Simulation summary

According to DFT-PBEsol, orthorhombic ordered Al0.5In0.5B2 (space group #47) (1/1 SL) has an average distance d_avg from In to the 12 nearest atoms of 2.561 Å.

According to DFT-r2SCAN, orthorhombic Cu6TiIn (space group #25) (1/1 SL) has an average distance d_avg from In to the 12 nearest atoms of 2.688 Å.